With RPBE on rescaled r2SCAN geometries, we obtain for N trapped at a vacancy of Ti in CTi (Fm-3m) (remark: not checked against measurements; the lowest interstitial has a host atom off its site, which may take a high barrier to reach; in the undisturbed crystal it would dissolve less, bind to vacancies much more strongly and perhaps move faster; the lone vacancy reconstructs, with host C displaced off the lattice sites) a log10 of the vacancy concentration per host atom required to trap 50% of the N at 100 °C of -37.2, a log10 of the vacancy concentration per host atom required to trap 50% of the N at 400 °C of -20.2 and a log10 of the vacancy concentration per host atom required to trap 50% of the N at 800 °C of -12.4.